Crystal; System; Functional; Remark; r(Ni-O) [Å]
gaseous Ni(OH)⁻; triplet, anion of: hydroxonickel; ωB97X-D3(BJ); a ground state's spin is unsure; 1.854